Computed values

## CsNbOF4 (space group C2, No. 5), (100) face
r2SCAN+rVV10 results
semilocal ionisation energy: 8.89 eV
semilocal electron affinity: 3.82 eV

## LiSbO3 (space group R-3, No. 148)
r2SCAN+rVV10 results
density-of-states mass of the electrons: 0.45 mₑ
density-of-states mass of the holes: 15.83 mₑ
electrons' least distance to the next band, among the states near their edge: 2.91 eV
electron mass in the lightest direction: 0.41 mₑ
electron mass in the heaviest direction: 0.56 mₑ
distance from the electrons' edge to the other spin's: 0.00 eV